Calculated properties

Task: estimate the rev-vdW-DF2 result for GeAsF7 [P1].
Answer: net spin moment 0.00 μB/atom